AsS2 (space group C2/m, no. 12), -1% uniaxial strain along [010] by rev-vdW-DF2 => harmonic mean of the directional hole effective masses 0.431 m_e, strain energy Es 0.557 meV/atom, uniaxial normal stress (compression negative) -0.758 GPa
As4O7Te (space group P-1, no. 2) by r2SCAN+D3(BJ) => harmonic mean of the directional hole effective masses 1.999 m_e